Simulation summary

| Compound | Case | Method | Remark | Result |
|---|---|---|---|---|
| amorphous multicomponent oxide with In, Ga and Zn cations in a mole ratio of 10:1:1 | 60 In atoms, non-defective cell, melt-quench realization 6 | r2SCAN meta-GGA | such values missed their lab check, which had only other elements; a learned potential made the glass | mean size of the quadrupole coupling C_Q of ¹¹⁵In (over all) 211 MHz; mean size of the quadrupole coupling C_Q of ¹¹⁵In (over the 25 bonded to 5 O) 214 MHz; mean size of the quadrupole coupling C_Q of ¹¹⁵In (over the 32 bonded to 6 O) 206 MHz |
| amorphous multicomponent oxide with In, Ga and Zn cations in a mole ratio of 2:1:2 | defect-free | r2SCAN with semicore states | such values missed their lab check, which had only other elements; a learned potential made the glass | mean size of the quadrupole coupling C_Q of ¹¹⁵In (mean over 7 quenched samples) 216 MHz; mean size of the quadrupole coupling C_Q of ¹¹⁵In (lowest of 7 quenched samples) 207 MHz; mean size of the quadrupole coupling C_Q of ¹¹⁵In (highest of 7 quenched samples) 228 MHz; scatter (1σ) of the mean size of the quadrupole coupling C_Q of ¹¹⁵In (over 7 quenched samples) 9 MHz |
| amorphous multicomponent oxide with In, Ga and Zn cations in a mole ratio of 4:1:1 | 48 In atoms, non-defective cell, melt-quench realization 6 | HSE06 on r2SCAN geometries | such values missed their lab check, which had only other elements; a learned potential made the glass | mean size of the quadrupole coupling C_Q of ¹¹⁵In (over all) 225 MHz; mean size of the quadrupole coupling C_Q of ¹¹⁵In (over the 18 bonded to 5 O) 268 MHz; mean size of the quadrupole coupling C_Q of ¹¹⁵In (over the 27 bonded to 6 O) 193 MHz |
| amorphous In-Zn oxide (In:Zn = 1:2) | defect-free | r2SCAN meta-GGA | such values missed their lab check, which had only other elements; a learned potential made the glass | mean size of the quadrupole coupling C_Q of ¹¹⁵In (mean over 7 quenched samples) 189 MHz; mean size of the quadrupole coupling C_Q of ¹¹⁵In (lowest of 7 quenched samples) 177 MHz; mean size of the quadrupole coupling C_Q of ¹¹⁵In (highest of 7 quenched samples) 205 MHz; scatter (1σ) of the mean size of the quadrupole coupling C_Q of ¹¹⁵In (over 7 quenched samples) 11 MHz |
| amorphous In-Zn-O with In:Zn = 1:1 | defect-free | r2SCAN meta-GGA | such values missed their lab check, which had only other elements; a learned potential made the glass | mean size of the quadrupole coupling C_Q of ¹¹⁵In (mean over 7 quenched samples) 199 MHz; mean size of the quadrupole coupling C_Q of ¹¹⁵In (lowest of 7 quenched samples) 178 MHz; mean size of the quadrupole coupling C_Q of ¹¹⁵In (highest of 7 quenched samples) 206 MHz; scatter (1σ) of the mean size of the quadrupole coupling C_Q of ¹¹⁵In (over 7 quenched samples) 10 MHz |